{"formula": "monoclinic In2TeS4", "sg": "C2/m", "xc": "rev-vdW-DF2", "arithmetic mean of the Voigt and Reuss shear moduli [GPa]": 11.12, "Young's modulus (Voigt–Reuss–Hill average) [GPa]": 28.18, "ν_VRH": 0.267}
{"formula": "Cs2NaSbO4", "sg": "I-4", "xc": "PBEsol", "arithmetic mean of the Voigt and Reuss shear moduli [GPa]": 6.87, "Young's modulus (Voigt–Reuss–Hill average) [GPa]": 19.22, "elastic tensor component C11 [GPa]": 65.37, "elastic tensor component C12 [GPa]": 18.32, "elastic tensor component C13 [GPa]": 27.75}
{"formula": "cubic LaHg2Cd", "sg": "Fm-3m", "xc": "r2SCAN", "arithmetic mean of the Voigt and Reuss shear moduli [GPa]": 17.24, "Young's modulus (Voigt–Reuss–Hill average) [GPa]": 47.40, "elastic tensor component C11 [GPa]": 82.58, "elastic tensor component C12 [GPa]": 53.38, "elastic tensor component C44 [GPa]": 19.26, "ν_VRH": 0.375}
{"formula": "trigonal ordered Cd0.75Zn0.25S0.5Te0.5", "sg": "P3m1", "xc": "PBEsol", "arithmetic mean of the Voigt and Reuss shear moduli [GPa]": 16.64, "Young's modulus (Voigt–Reuss–Hill average) [GPa]": 45.14, "elastic tensor component C11 [GPa]": 75.65, "elastic tensor component C12 [GPa]": 42.30, "elastic tensor component C13 [GPa]": 35.90, "elastic tensor component C33 [GPa]": 91.74}
{"formula": "rhombohedral HfTiSnS6", "sg": "R-3", "case": "ordered, space group R-3, 100% unlike pairs", "xc": "MACE-MPA-0+D3(BJ) (machine-learned potential)", "remark": "doubtful: it relaxed to a cell whose proportions differ from the given one's by over 8%", "arithmetic mean of the Voigt and Reuss shear moduli [GPa]": 25.47, "Young's modulus (Voigt–Reuss–Hill average) [GPa]": 65.76, "frequency of the highest optical mode at Γ in the computed cell [cm⁻¹]": 337.2, "total energy with respect to the R3-ordered phase [meV/atom]": 0.004, "ν_VRH": 0.291}
{"formula": "rhombohedral CaAl2As2", "sg": "R-3m", "xc": "PBEsol", "arithmetic mean of the Voigt and Reuss shear moduli [GPa]": 39.72, "Young's modulus (Voigt–Reuss–Hill average) [GPa]": 98.15, "elastic tensor component C11 [GPa]": 125.5, "elastic tensor component C12 [GPa]": 29.99, "elastic tensor component C13 [GPa]": 34.61, "elastic tensor component C33 [GPa]": 108.3}
{"formula": "ScCo2Sn", "sg": "Pm-3m", "xc": "MACE-MPA-0 (machine-learned potential)", "arithmetic mean of the Voigt and Reuss shear moduli [GPa]": 62.35, "Young's modulus (Voigt–Reuss–Hill average) [GPa]": 160.8, "frequency of the highest optical mode at Γ in the computed cell [cm⁻¹]": 236.2, "total energy with respect to the Fm-3m-ordered phase [meV/atom]": 151.1, "ν_VRH": 0.290, "longitudinal acoustic velocity (polycrystalline average) [km s⁻¹]": 5.198}
{"formula": "tetragonal WPt4", "sg": "I4/m", "xc": "PET-OMAD-S (machine-learned potential)", "arithmetic mean of the Voigt and Reuss shear moduli [GPa]": 105.9, "Young's modulus (Voigt–Reuss–Hill average) [GPa]": 282.1, "elastic tensor component C11 [GPa]": 399.3, "elastic tensor component C12 [GPa]": 200.1, "elastic tensor component C13 [GPa]": 233.9, "elastic tensor component C33 [GPa]": 391.0}
{"formula": "tetragonal TaCoNi2", "sg": "P4/mmm", "xc": "SevenNet-l3i5 (machine-learned potential)", "arithmetic mean of the Voigt and Reuss shear moduli [GPa]": 65.03, "Young's modulus (Voigt–Reuss–Hill average) [GPa]": 179.3, "elastic tensor component C11 [GPa]": 316.3, "elastic tensor component C12 [GPa]": 232.9, "elastic tensor component C13 [GPa]": 190.4, "elastic tensor component C33 [GPa]": 348.2}
{"formula": "monoclinic Cd4Hg2SeTe5", "sg": "Cm", "xc": "PET-OMat-S (machine-learned potential)", "arithmetic mean of the Voigt and Reuss shear moduli [GPa]": 13.15, "Young's modulus (Voigt–Reuss–Hill average) [GPa]": 35.05, "ν_VRH": 0.333, "longitudinal acoustic velocity (polycrystalline average) [km s⁻¹]": 2.926, "vt (polycrystal) [km s⁻¹]": 1.466, "elastic-constant Debye temperature TD [K]": 149.0}
{"formula": "CdTiBr6", "sg": "R-3", "xc": "PET-OMAD-S (machine-learned potential)", "arithmetic mean of the Voigt and Reuss shear moduli [GPa]": 14.31, "Young's modulus (Voigt–Reuss–Hill average) [GPa]": 35.97, "elastic tensor component C11 [GPa]": 40.74, "elastic tensor component C12 [GPa]": 11.76, "elastic tensor component C13 [GPa]": 17.14, "elastic tensor component C33 [GPa]": 50.67}
{"formula": "tetragonal LiAlSiS4", "sg": "I-4", "xc": "PET-OMAD-S (machine-learned potential)", "arithmetic mean of the Voigt and Reuss shear moduli [GPa]": 15.39, "Young's modulus (Voigt–Reuss–Hill average) [GPa]": 39.66, "elastic tensor component C11 [GPa]": 51.29, "elastic tensor component C12 [GPa]": 12.05, "elastic tensor component C13 [GPa]": 28.44, "elastic tensor component C33 [GPa]": 43.06}
{"formula": "cubic MnPtCoGe", "sg": "F-43m", "xc": "HSE06", "remark": "doubtful: the cell is unstable against strain in DFT", "arithmetic mean of the Voigt and Reuss shear moduli [GPa]": 62.12, "Young's modulus (Voigt–Reuss–Hill average) [GPa]": 164.4, "elastic tensor component C11 [GPa]": 204.9, "elastic tensor component C12 [GPa]": 130.1, "elastic tensor component C44 [GPa]": 87.25, "ν_VRH": 0.323}
{"formula": "tetragonal Mo5W4Al", "sg": "P4/mmm", "xc": "EAM (force field)", "arithmetic mean of the Voigt and Reuss shear moduli [GPa]": 113.2, "Young's modulus (Voigt–Reuss–Hill average) [GPa]": 293.5, "elastic tensor component C11 [GPa]": 415.0, "elastic tensor component C12 [GPa]": 164.9, "elastic tensor component C13 [GPa]": 160.1, "elastic tensor component C33 [GPa]": 368.0}
{"formula": "orthorhombic VFeRhPt", "sg": "Pmmm", "xc": "MACE-MPA-0 (machine-learned potential)", "arithmetic mean of the Voigt and Reuss shear moduli [GPa]": 124.0, "Young's modulus (Voigt–Reuss–Hill average) [GPa]": 314.3, "ν_VRH": 0.268, "longitudinal acoustic velocity (polycrystalline average) [km s⁻¹]": 5.633, "vt (polycrystal) [km s⁻¹]": 3.173, "elastic-constant Debye temperature TD [K]": 439.8}
{"formula": "monoclinic Pt2MoTeSe5", "sg": "Cm", "xc": "r2SCAN", "remark": "doubtful: it relaxed to a cell whose proportions differ from the given one's by over 8%", "arithmetic mean of the Voigt and Reuss shear moduli [GPa]": 13.16, "Young's modulus (Voigt–Reuss–Hill average) [GPa]": 33.89, "ν_VRH": 0.288, "longitudinal acoustic velocity (polycrystalline average) [km s⁻¹]": 2.402, "vt (polycrystal) [km s⁻¹]": 1.311}